Calculations on trigonal Zn$_{2}$AsI (P3m1) with PW91 yield an electronic density of states near the Fermi level (within about 0.2 eV) of 0.139 states/eV per atom.
Calculations on rhombohedral In$_{2}$PBi (R3m) with PBE yield an electronic density of states near the Fermi level (within about 0.2 eV) of 0.176 states/eV per atom and a ⟨v$_{F}$⟩ of 3.568 10⁵ m/s.
With revPBE, we obtain for cubic AlMn$_{3}$C (Pm$\bar{3}$m) (under uniaxial strain of -2.4% in the [110] direction, other dimensions fixed) an electronic density of states near the Fermi level (within about 0.2 eV) of 0.712 states/eV per atom, a spin polarization near E$_{F}$ of -40.34 % and a largest local spin magnetic moment μ$_{spin}$ of 1.307 Bohr magnetons. As measured, unstrained AlMn3C (perovskite type, Pm-3m) has an ordered moment of 1.25 μB (for Mn).
Calculations on monoclinic W$_{3}$Ti (C2/m) with LDA yield an electronic density of states near the Fermi level (within about 0.2 eV) of 0.693 states/eV per atom.
With SCAN, we obtain for trigonal Al$_{2}$Ti$_{4}$CN (P$\bar{3}$m1) (lattice parameters set to Zr$_{4}$Al$_{2}$CN values) an electronic density of states near the Fermi level (within about 0.2 eV) of 0.463 states/eV per atom.
With PBE+D2, we obtain for orthorhombic AlB$_{3}$As$_{4}$ (Imm2) (remark: doubtful) an electronic density of states near the Fermi level (within about 0.2 eV) of 0.060 states/eV per atom.
Calculations on HfTiGe2 (Cmmm) (+1.5% uniaxial strain along [010]) with PBEsol yield an electronic density of states near the Fermi level (within about 0.2 eV) of 0.514 states/eV per atom.
Calculations on CrMnP2S6 (C2) (+1.5% biaxial strain in the (001) plane) with LDA (remark: doubtful: the average over energy may be far from the value at the Fermi level itself, and can even change the other way) yield an electronic density of states near the Fermi level (within about 0.2 eV) of 0.230 states/eV per atom and a spin polarization near E$_{F}$ of -83.23 %.
Calculations on tetragonal RuVN (I$\bar{4}$m2) with PBE yield an electronic density of states near the Fermi level (within about 0.2 eV) of 0.837 states/eV per atom.
Calculations on monoclinic GaCr$_{2}$AuO$_{4}$ (C2/m) with PBEsol (remark: not the ground state) yield an electronic density of states near the Fermi level (within about 0.2 eV) of 0.247 states/eV per atom, a spin polarization near E$_{F}$ of 15.60 % and a largest local spin magnetic moment μ$_{spin}$ of 2.263 Bohr magnetons.
With rev-vdW-DF2, we obtain for orthorhombic Cd$_{2}$Sn$_{2}$SeTe$_{3}$ (Pmm2) (+1.2% [001] uniaxial strain) an electronic density of states near the Fermi level (within about 0.2 eV) of 0.218 states/eV per atom, an E$_{strained}$ − E$_{unstrained}$ of 0.657 meV per atom and a uniaxial normal stress (compression negative) of 0.623 GPa.
Calculations on orthorhombic TaZrC$_{2}$ (Pmmm) with PBEsol+SOC yield an electronic density of states near the Fermi level (within about 0.2 eV) of 0.425 states/eV per atom.
Calculations on monoclinic WPbS$_{2}$Se$_{2}$ (P2/m) (lattice parameters set to SnWS$_{2}$Se$_{2}$ values) with PBEsol yield an electronic density of states near the Fermi level (within about 0.2 eV) of 0.367 states/eV per atom.
With r²SCAN, we obtain for W2RuAl5 (P4/mmm) (+3.38% shear strain between [100] and [001]) an electronic density of states near the Fermi level (within about 0.2 eV) of 0.531 states/eV per atom.
With PW91, we obtain for FePtPdNi (Pmmm) an electronic density of states near the Fermi level (within about 0.2 eV) of 0.796 states/eV per atom, a ⟨v$_{F}$⟩ of 3.364 10⁵ m/s, a spin polarization near E$_{F}$ of -56.18 % and a largest local spin magnetic moment μ$_{spin}$ of 3.219 Bohr magnetons.
With PW91, we obtain for TaGe2 (P6222) (+2.25% biaxial strain in the (0001) plane, other dimensions held) an electronic density of states near the Fermi level (within about 0.2 eV) of 0.375 states/eV per atom, an E$_{strained}$ − E$_{unstrained}$ of 16.85 meV per atom and a ⟨σ$_{∥}$⟩ (tension positive) of 6.778 GPa.
With WC, we obtain for orthorhombic NbTaAsP (Imm2) ([001], [010] shear strain component = +2.25%) (remark: doubtful) an electronic density of states near the Fermi level (within about 0.2 eV) of 0.143 states/eV per atom.
Calculations on TiPtSe4 (P2/m) (at 8 GPa) with r²SCAN+D3(BJ) (remark: doubtful) yield an electronic density of states near the Fermi level (within about 0.2 eV) of 0.169 states/eV per atom.
Calculations on orthorhombic TaHf (Cmmm) with LDA yield an electronic density of states near the Fermi level (within about 0.2 eV) of 1.599 states/eV per atom and a ⟨v$_{F}$⟩ of 4.324 10⁵ m/s.
With optB88-vdW, we obtain for tetragonal NiCo$_{2}$Ti (P4/mmm) (lattice parameters set to FeCo$_{2}$Ni values) an electronic density of states near the Fermi level (within about 0.2 eV) of 1.037 states/eV per atom, a ⟨v$_{F}$⟩ of 2.371 10⁵ m/s, a spin polarization near E$_{F}$ of -27.49 % and a largest local spin magnetic moment μ$_{spin}$ of 0.695 Bohr magnetons.
Calculations on trigonal Ge$_{2}$S$_{2}$SeTe (P3m1) with r²SCAN+rVV10 yield an electronic density of states near the Fermi level (within about 0.2 eV) of 0.381 states/eV per atom.
With PBE, we obtain for cubic Ir$_{4}$TiZr (F$\bar{4}$3m) an electronic density of states near the Fermi level (within about 0.2 eV) of 1.116 states/eV per atom.
Calculations on rhombohedral Ga$_{2}$PSb (R3m) (at 8 GPa) with LDA yield an electronic density of states near the Fermi level (within about 0.2 eV) of 0.032 states/eV per atom.
With PBEsol, we obtain for cubic Fe$_{2}$Th (Fd$\bar{3}$m) (at 3 GPa) an electronic density of states near the Fermi level (within about 0.2 eV) of 1.380 states/eV per atom, a spin polarization near E$_{F}$ of -50.51 % and a largest local spin magnetic moment μ$_{spin}$ of 1.568 Bohr magnetons.